DFT results

LC-ωPBE-D3(BJ)/SMD//B3LYP-D4 gives aqueous Mo–N bond scission via acid hydrolysis with H3O⁺ in a MoO2(OH)-NHMoO2OH cluster representing the oxidized surface of molybdenum nitride (3 additional explicit water molecules, 1 M etchant, hydrolysis) (remark: this method missed its lab check; the change with temperature is unreliable; the metal has fewer neighbors than in many solids, so may react far more easily than its film; the metal may hold too few waters; ωB97M-V's barriers on metals are below measured ones; forms with a further bridge, which can be much lower, were left out) a log10(k_Eyring/s⁻¹) per bond at 80 °C with 1 mol/L etchant of 7.3 and a log10(k_Eyring/s⁻¹) per bond at 160 °C with 1 mol/L etchant of 7.1.